Simulation summary

transition-state theory on rev-vdW-DF2//r²SCAN+rVV10 predicts that bis(cyclopentadienyl)dihydridomolybdenum adsorbed on a-Si<sub>3</sub>N<sub>4</sub> with 4.3 NH<sub>2</sub>/nm² and 4.3 NH/nm² (A = 1.16 nm² per cell) (remark: not checked against measurements; one patch of a glass that a learned potential made; the slab has a lower form) has an Arrhenius activation energy of molecular desorption at 250 °C of 0.65 eV, a log10 k<sub>des</sub> (k<sub>des</sub> in s⁻¹) for desorption of the intact molecule at 150 °C of 9.5, a log10 k<sub>des</sub> (k<sub>des</sub> in s⁻¹) for desorption of the intact molecule at 250 °C of 11.0, a log10 k<sub>des</sub> (k<sub>des</sub> in s⁻¹) for desorption of the intact molecule at 350 °C of 11.9 and a log10 k<sub>des</sub> (k<sub>des</sub> in s⁻¹) for desorption of the intact molecule at 450 °C of 12.6. transition-state theory on optB88-vdW//r²SCAN+rVV10 gives (dimethylamino)dimethyl(octyl)silane adsorbed on amorphous SiO2 with 4.1 OH per nm² (2.90 nm² cell) (remark: not checked against measurements; crowded by its periodic images; one patch of a glass that a learned potential made; the slab has a lower form) an Arrhenius activation energy of molecular desorption at 250 °C of 1.60 eV, a log10 k<sub>des</sub> (k<sub>des</sub> in s⁻¹) for desorption of the intact molecule at 150 °C of 1.0, a log10 k<sub>des</sub> (k<sub>des</sub> in s⁻¹) for desorption of the intact molecule at 250 °C of 4.6, a log10 k<sub>des</sub> (k<sub>des</sub> in s⁻¹) for desorption of the intact molecule at 350 °C of 7.1 and a log10 k<sub>des</sub> (k<sub>des</sub> in s⁻¹) for desorption of the intact molecule at 450 °C of 8.9. transition-state theory on rev-vdW-DF2//r²SCAN+rVV10 predicts that MoF6 adsorbed on a full inhibitor layer of butanethiol (bound by BuSH → C4H9* + S* + ½ H2; 2.7 per nm²), less one molecule per cell, on bare W(110) (1.48 nm² cell) (remark: not checked against measurements; with estimated vibrations) has an Arrhenius activation energy of molecular desorption at 400 °C of 2.59 eV, a log10 k<sub>des</sub> (k<sub>des</sub> in s⁻¹) for desorption of the intact molecule at 250 °C of -8.4, a log10 k<sub>des</sub> (k<sub>des</sub> in s⁻¹) for desorption of the intact molecule at 400 °C of -2.8 and a log10 k<sub>des</sub> (k<sub>des</sub> in s⁻¹) for desorption of the intact molecule at 550 °C of 0.7. transition-state theory on rev-vdW-DF2//r²SCAN+rVV10 predicts that GaCl3 adsorbed on amorphous Al2O3 with 7.2 OH per nm² (1.11 nm² cell) (remark: not checked against measurements; includes a surface proton's move; one patch of a glass that a learned potential made; the slab has a lower form) has an Arrhenius activation energy of molecular desorption at 250 °C of 1.72 eV, a log10 k<sub>des</sub> (k<sub>des</sub> in s⁻¹) for desorption of the intact molecule at 150 °C of -3.3, a log10 k<sub>des</sub> (k<sub>des</sub> in s⁻¹) for desorption of the intact molecule at 250 °C of 0.7, a log10 k<sub>des</sub> (k<sub>des</sub> in s⁻¹) for desorption of the intact molecule at 350 °C of 3.3 and a log10 k<sub>des</sub> (k<sub>des</sub> in s⁻¹) for desorption of the intact molecule at 450 °C of 5.2.